Calculated properties

r²SCAN predicts that EuMgPd in No. 62 has an incompressibility of 53 GPa.